Calculated properties

formula  space group  case  experimental value  method  result
NaSeO2F  P2_1/m  -  -  r2SCAN meta-GGA  electron effective mass 1.68 electron masses
Sc4CdCu2Zn  R-3m  +1.5% biaxial strain in the (0001) plane, other dimensions held  -  HSE06 hybrid DFT  calculated band gap 0.00 eV
rock-salt zinc telluride  -  -  ZnTe (F-43m): shear modulus = 23.5 GPa, Young's modulus = 61.1 GPa  r2SCAN meta-GGA  density of states within about 0.2 eV of the Fermi level 0.466 states/eV per atom; mean Fermi velocity 6.197 10⁵ m/s; shear modulus (Hill average) 27.04 GPa; Young's modulus (Hill average) 70.77 GPa; elastic constant C11 103.7 GPa; elastic constant C12 40.74 GPa
NbRuN  P4/nmm  -  -  HSE06 hybrid DFT  volume 11.8 Å³ per atom
PtNi2Ge4  R-3m  under biaxial strain of -2.4% in the (0001) plane  -  HSE06 hybrid DFT  density of states within about 0.2 eV of the Fermi level 0.257 states/eV per atom; energy relative to the unstrained cell 16.65 meV/atom; mean in-plane stress, positive in tension -7.517 GPa
1T-Gd2CCl2  -  -  -  TASK  largest spin moment on one atom 6.783 μB
NaCdCO3F  P-6m2  -  -  PBEsol+D3(BJ)  formation energy -1.75 eV per atom
Hf5TiRh4  P4/mmm  -  -  PET-OMat-S (machine-learned potential)  volume 17.9 Å³ per atom
RbLiZrF6  P312  -  -  r²SCANh  calculated band gap 8.93 eV
Fe5RhPd2  I4/mmm  -  -  DFT (PBEsol)  calculated band gap 0.00 eV
krypton  Fm-3m  P = 6 GPa  -  DFT-LDA  volume 27.7 Å³ per atom
NaLaRu2O6  P4/mmm  -  -  SCAN  calculated band gap 0.00 eV